Computed values

r2SCAN+rVV10 predicts that the etch step (*Si)(*SiH)2Si(OH) + H2O(g) + NH3(g) → (*Si)(*SiH)Si(OH)2 + *SiH2 + NH3(g) (H2O breaking the Si-Si chain bond, with NH3 as the proton's relay) on Si(110), with one H on each top Si atom (1.25 nm² cell) has a Si-O distance at the transition state (a bond that the reaction forms) of 1.74 Å, a N-H distance at the transition state (a bond that the reaction forms) of 1.01 Å, a Si-H distance at the transition state (a bond that the reaction forms) of 1.67 Å, an oxygen–hydrogen separation in the transition state for the bond that breaks of 2.06 Å, a nitrogen–hydrogen separation in the transition state for the bond that breaks of 1.66 Å and a TS bond distance of the Si–Si bond cleaved in the reaction of 2.68 Å.